DFT results

cyclo[CH2CHCHCH2CHCHCHCH]* → cyclo[CH2CHCHCHCHCHCHCH]* + H* on Rh(100) was studied in RPBE//rev-vdW-DF2, where its E_TS − E_IS, with the adsorbed reactant as initial state equals 0.61 eV and its transition-state energy relative to the gas-phase reactant equals -0.95 eV.
Within optB88-vdW//rev-vdW-DF2, the reaction CH3CH2CH2N(CH3)CH3* → CH3CHCH2N(CH3)CH3* + H* on Al/Cu-terminated θ-CuAl2(101) (remark: the same calculation in rev-vdW-DF2 missed its lab check) is found to have an E_TS − E_IS, with the adsorbed reactant as initial state of 1.69 eV and a transition-state energy relative to the gas-phase reactant of 0.43 eV.
Within rev-vdW-DF2, the elementary step SiH4* → SiH3* + H* on the Co/Si-terminated CoSi(100) surface precovered by 1.3 iPr-amd nm⁻² (1.56 nm² cell, iPr-amd: N,N'-diisopropylacetamidinate) (remark: this method missed its lab check on clean surfaces' barriers; it may split as it lands; the saddle has no imaginary mode on a rigid slab; the saddle is mainly another motion than the bond's breaking) is found to have an E_TS − E_IS, with the adsorbed reactant as initial state of 0.05 eV.
Within rev-vdW-DF2, CH2CHC(ads) → CHCHC(ads) + H(ads) on Al-terminated Ni2Al3(10-11) (remark: this method missed its lab check) is found to have an E_TS − E_IS, with the adsorbed reactant as initial state of 1.07 eV.